First-principles data

| Crystal | System | Functional | Remark | Adsorption energy (negative if bound) [eV] |
|---|---|---|---|---|
| W(NtBu)2(NMe2)2 adsorbed on a free monolayer of MoS2, with one top S in 16 missing | coverage 0.72 per nm², intact | rev-vdW-DF2//r2SCAN+rVV10 | not checked against measurements; the gap nearly closes, so it's sensitive to the cell and method | -0.85 |